Computed values

Within harmonic transition-state theory on RPBE//rev-vdW-DF2, CHCHCCHCO* → CHCHCCH* + CO* on Ir(100) is found to have a decadic logarithm of the forward rate coefficient in s⁻¹ at 200 °C of 9.8, a decadic logarithm of the forward rate coefficient in s⁻¹ at 300 °C of 10.4, a decadic logarithm of the forward rate coefficient in s⁻¹ at 400 °C of 10.8 and a base-10 logarithm of the per-site reverse rate constant in s⁻¹ at 300 °C and unit coverages of -0.8. Within DFT-LDA, polar orthorhombic (Pca21) ZrO2 with Nd on 6.25% of the cation sites and compensating vacancies on 1.56% of the O sites (clamped to the polar phase's (001) plane at -2% biaxial strain, in its own lowest orientation, one quasi-random Zr30Nd2O63 cell) (remark: not checked against measurements; 4f levels left out) is found to have a computed energy band gap (counting any defect levels) of 3.36 eV. Within r²SCAN, a Ga vacancy near the interface of SiO₂ on the polar faces of Al₀.₂₅Ga₀.₇₅N (0.8 Å into the Al0.25Ga0.75N from interface 1, the metal face, (0001), of Al0.25Ga0.75N against SiO2, at a site bonded to 3 N + 1 O) (remark: one site in one model; the defect moves or rebonds away from this site; includes a wider rearrangement of the stack; not converged with the cell's size; the same calculation in HSE06 missed its lab check) is found to have a +3/+2 trap level above the Al₀.₂₅Ga₀.₇₅N valence band edge of 1.04 eV. The band of the Al-O stretch of O bonded to three Al and Hf (mixed with the motion of the slab's own bonds; antisymmetric Al-O stretch of O bonded to two Al and Hf; one mode per cell) at the reacting site before the step HfCl3* → HfCl2* + Cl* (earlier: HfCl4 dissociates at its bond to Cl) on bare α-Al2O3(0001) (1.4 nm² cell) was studied in r2SCAN+rVV10 (remark: other bonds also changed, which the equation doesn't show), where its bond length averaged over the stretching bonds equals 1.848 Å and its bond-parallel Cartesian force constant k_∥ between the two bonded atoms equals 7.5 eV/Å². Within LAK ΔSCF on r2SCAN geometries, an In atom (with a share of the trapped electrons; neighbours O at 2.11, 2.15, 2.15 and 2.17 Å; nearest metal In at 2.99 Å; 1.99 Å from the defect) at an O vacancy holding one H (charge -1; as H on metal; the missing O was bonded to 4 In; nearest metals In at 2.0 Å, In at 2.0 Å, In at 2.5 Å, In at 2.5 Å and Zn at 3.4 Å) in amorphous In-Ga-Zn oxide (In:Ga:Zn = 10:1:1) (remark: not checked against measurements; a learned potential made the glass; it may ionize in a larger cell; metals trap two of the electrons, and in HSE06 such forms are almost never as stable as charge +1; without the cell's charged background, about 0.2 eV higher per unit of positive charge) is found to have an In 3d core-level shift (CLS) from the mean In binding energy in the pristine film of -0.66 eV. the hcp Ru Σ13 (31-40)[0001] symmetric tilt grain boundary containing In (solute concentration at the boundary of 1 atom/0.83 nm²) was studied in GGA-PBEsol (remark: only its sign in r2SCAN was checked against measurements), where its Δ(2γ_int) per solute atom in the Rice-Wang model, solute in the as-cleaved position (negative = embrittling) equals -1.26 eV. V_O defect in the interface region of GeO₂ on Ge(110) (distance to interface 1 = 0.6 Å, in a-GeO₂, Ge coordination number 2) was studied in HSE (remark: one site in one model; one charge is only metastable; this method missed its lab check), where its (+2/0) charge transition level above the VBM of amorphous GeO₂ equals 2.53 eV, its trap level (+2/0) below E_C of a-GeO₂ equals 2.66 eV, its thermodynamic charge-state transition energy (+1/0) from the top of the germanium valence band equals -0.84 eV, its E_CBM(Ge) − ε(+1/0) equals 1.51 eV, its (+1/0) charge transition level above the VBM of amorphous GeO₂ equals 2.36 eV and its trap level (+1/0) below E_C of a-GeO₂ equals 2.82 eV. An O atom (bonded to 1 Ga and 3 Zn; 3.64 Å from the defect) at an O vacancy holding one H (charge +1; as H on metal; the missing O was bonded to 1 Ga and 3 Zn; nearest metals Ga at 1.8 Å, Zn at 2.0 Å, Zn at 2.3 Å, Zn at 2.8 Å and Ga at 3.4 Å) in amorphous In-Ga-Zn oxide (In:Ga:Zn = 1:3:6) was studied in LAK on r2SCAN geometries (remark: such values missed their lab check; a learned potential made the glass; the sign means little, as η is near 1), where its C_Q(¹⁷O) equals -1.96 MHz.